Computed values

[r2SCAN+U] MnGeO3 ilmenite: theoretical min. direct gap = 2.68 eV, bandgap calculated with spin–orbit coupling (SOC) = 2.58 eV